DFT results

DFT-HSE06 run on Ca2In3GaTe8 [Pm], +1.2% biaxial strain in the (010) plane finished: calculated lowest direct bandgap = 1.753 eV, ΔE vs. the undeformed cell = 1.835 meV/atom, half-trace of the in-plane stress tensor (compression negative) = 0.712 GPa
AM05 run on TiMo2Mn [F-43m, No. 216] finished: electronic DOS in a window of about ±0.2 eV centered on the Fermi energy = 0.709 states/eV per atom, average Fermi velocity = 4.105 10⁵ m/s
DFT (LDA) run on Au2InScSe3S [P1, No. 1] finished: CBM effective mass = 0.49 m₀
DFT-r2SCAN run on InGaAl3Sb5 [Imm2] finished: cell volume per atom = 30.4 Å³/atom